Calculated properties

At the BEEF-vdW level, YSeH [No. 187] shows an average volume per atom of 16.9 Å^3/atom.
According to PBEsol, Fe₄ZnGaN₂ [No. 187] (remark: doubtful: it relaxed to a cell whose proportions differ from the given one's by over 8%) has an electronic DOS in a window of about ±0.2 eV centered on the Fermi energy of 0.728 states/eV per atom, a spin polarization around the Fermi energy of -29.19 % and a maximum spin magnetic moment on a single atom of 0.752 Bohr magnetons.
According to PET-OMat-S (machine-learned potential), CoRhAl [No. 216] has an aggregate compressional wave velocity VP of 4.908 km s⁻¹, a S-wave velocity of the polycrystalline material of 1.710 km s⁻¹ and a Debye temperature derived from elastic moduli of 230.9 K.
At the PBEsol level, Cd₄ZnS₅ [No. 160] (biaxial ε∥ = +1.6%, (0001) plane) shows an average volume per atom of 24.1 Å^3/atom.